Simulation summary

Compound & Space group & Method & Remark & Mixing enthalpy with respect to P63/m YH$_{3}$O$_{3}$ and P63/m InH$_{3}$O$_{3}$ [meV/atom] \\
\hline
H$_{6}$InO$_{6}$Y & No. 174 & DFT-PBEsol & doubtful: the cell and its end members may not have kept one structure & 20.31 \\